r2SCAN predicts that an In atom (bonded to 6 O; 2.58 Å from the defect) at interstitial H (charge +1; as a hydroxyl; nearest metals In at 2.6 Å, Zn at 2.6 Å, In at 2.6 Å, Ga at 2.7 Å and Zn at 2.9 Å) in non-crystalline InGaZnO4 formed by cooling at 3 kelvin per picosecond (remark: not checked against measurements; a learned potential made the glass; includes a lasting rearrangement of the glass; without the cell's charged background, about 0.2 eV higher per unit of positive charge; with the core hole its sign may differ) has an initial-state In 1s binding-energy shift (relative to its element's mean in the defect-free film) of 0.38 eV and an initial-state In 1s binding-energy shift (relative to the same atom without the defect) of 0.13 eV.

r2SCAN predicts that an In atom (with a share of the trapped electrons; neighbours O at 2.15, 2.18, 2.19, 2.22 and 2.33 Å; nearest metal Ga at 3.06 Å; 2.11 Å from the defect) at an O vacancy (charge 0; the missing O was bonded to 2 In and 2 Zn; nearest metals Zn at 1.6 Å, Zn at 1.9 Å, In at 2.1 Å, In at 2.5 Å and Ga at 3.4 Å) in amorphous phase of In-Ga-Zn-O with 2:1:1 cation stoichiometry (remark: not checked against measurements; a learned potential made the glass; with the core hole its sign may differ) has an initial-state In 1s binding-energy shift (relative to its element's mean in the defect-free film) of 0.28 eV and an initial-state In 1s binding-energy shift (relative to the same atom without the defect) of 0.37 eV.